Computed values

Task: estimate the HSE06 hybrid DFT result for Cd5Se3Te2 in Imm2.
Answer: lowest zone-centre optic mode frequency (negative when imaginary) 32.39 1/cm

Q: What does DFT (PBEsol) give for Ir2Nb2Sr in I4/mmm?
A: The lowest zone-centre optic mode frequency (negative when imaginary) is 118.6 1/cm.

Task: estimate the rVV10 result for SnIn4Te7 in P-3m1 (on the lattice of SnSb4Te7).
Answer: lowest zone-centre optic mode frequency (negative when imaginary) -44.10 1/cm

Q: What does MACE-MPA-0 (machine-learned potential) give for AgCuZnGeTe4 in I-4 (+1.5% biaxial strain in the (001) plane)?
A: The lowest zone-centre optic mode frequency (negative when imaginary) is 40.00 1/cm.

Q: What does r2SCAN meta-GGA give for In5Ga3As8 in R3m?
A: The lowest zone-centre optic mode frequency (negative when imaginary) is 24.72 1/cm, the average κ_L at 300 K is 14.30 W/m-K, the 300 K lattice thermal conductivity (LTC) transverse to the c axis is 15.39 W/m-K, the κ_L,c(300 K) is 12.13 W/m-K and the mean phonon thermal conductivity κ_ph at 300 K, excluding phonon-isotope scattering is 14.38 W/m-K.

Task: estimate the PET-MAD-S 1.6 (machine-learned potential) result for Ti2Rh in I4/mmm.
Answer: lowest zone-centre optic mode frequency (negative when imaginary) 184.7 1/cm

Task: estimate the r2SCAN meta-GGA result for GaInCu2Te4 in I-42m (biaxially strained by +1.5% in the (001) plane, cell otherwise fixed).
Answer: lowest zone-centre optic mode frequency (negative when imaginary) 53.17 1/cm

Task: estimate the PET-MAD-S 1.6 (machine-learned potential) result for CsIF in I4/mmm.
Answer: lowest zone-centre optic mode frequency (negative when imaginary) 24.74 1/cm